DFT results

When Cd2HgTe3 [Pmn21] is calculated with mBEEF, the theoretical band gap is 0.3 eV.

When KMoPO5Cl [No. 129] is calculated with DFT-PBEsol, the theoretical band gap is 0.4 eV.

We ran r²SCAN+SOC on the (100) surface of URh2Ge2 [P4/nmm] (6.2 Å film) (remark: not the ground state) and found that its theoretical band gap is 0.0 eV. As measured, bulk URh2Ge2 (phase not stated) has a band gap of 0 eV (a metal, no gap).

We ran hybrid DFT (HSE06) on a (001) slab of LiInF3 (about 13 Å thick (on the ordered crystal's own axes), with Al for the outermost In) and found that its theoretical band gap is 0.0 eV.